{"formula": "AlGaN₂", "sg": "#26", "case": "conduction-band electrons", "xc": "r2SCAN with spin–orbit coupling", "300 K Seebeck coefficient when doped to 1e+18 carriers per cubic centimeter [μV K⁻¹]": -320, "300 K Seebeck coefficient when doped to 1e+19 carriers per cubic centimeter [μV K⁻¹]": -141, "300 K Seebeck coefficient when doped to 1e+20 carriers per cubic centimeter [μV K⁻¹]": -38}